DFT results

La2AsO2 [#139] by r²SCAN → DOS within ~0.2 eV of EF 0.221 states/eV per atom
ordered Hf0.25Zr0.75N [#123], +1.2% biaxial strain in the (001) plane by RPBE → density of states at the Fermi level 0.315 states/eV per atom
ordered Ge0.9375Si0.0625 [#6], -4.5% uniaxial strain along [010] by MACE-MPA-0 (machine-learned potential) → E(ε) − E(0) 18.16 meV atom⁻¹, uniaxial stress σ (positive in tension) -5.539 GPa
CaLa2TiO6 [#14], +1.5% uniaxial strain along [010] by PBEsol (remark: doubtful) → hole effective mass (harmonic mean over directions) 2.774 m_0